{"compound": "Ni2CoZr3Si3", "space_group": "P-62m", "method": "HSE06 hybrid DFT", "formation energy from the elements [eV/atom]": -0.78}
{"compound": "NiAs-type CuSn", "method": "HSE06 hybrid DFT", "formation energy from the elements [eV/atom]": -0.02}
{"compound": "SnIn2S5", "space_group": "P1", "method": "PBEsol+D3(BJ)", "formation energy from the elements [eV/atom]": -0.46}
{"compound": "K3BO3", "space_group": "P6_3/m", "method": "MACE-MPA-0+D3(BJ) (machine-learned potential)", "formation energy from the elements [eV/atom]": -2.09}
{"compound": "Ag2PS3", "space_group": "Imm2", "method": "r2SCAN meta-GGA", "formation energy from the elements [eV/atom]": -0.19}
{"compound": "Nb7Ta2", "space_group": "C2/m", "method": "HSE06 hybrid DFT", "formation energy from the elements [eV/atom]": 0.00}
{"compound": "AgCu2", "space_group": "P4/nmm", "method": "HSE06 hybrid DFT", "formation energy from the elements [eV/atom]": 0.15}
{"compound": "In2Al2AsSb3", "space_group": "Pmm2", "method": "PET-OMat-S (machine-learned potential)", "formation energy from the elements [eV/atom]": -0.16}
{"compound": "Co4AlNb", "space_group": "F-43m", "method": "DFT-LDA", "remark": "doubtful: it includes the strain energy of another functional's geometry", "formation energy from the elements [eV/atom]": -0.32}
{"compound": "Ir2NbTiY", "space_group": "I-4m2", "method": "MS-B86bl", "formation energy from the elements [eV/atom]": -0.72}
{"compound": "AuCu2Ir6Ta3", "space_group": "Immm", "method": "DFT-LDA", "remark": "doubtful: it includes the strain energy of another functional's geometry", "formation energy from the elements [eV/atom]": -0.39}
{"compound": "LiPdH", "space_group": "P4/mmm", "method": "DFT-LDA", "formation energy from the elements [eV/atom]": -0.50}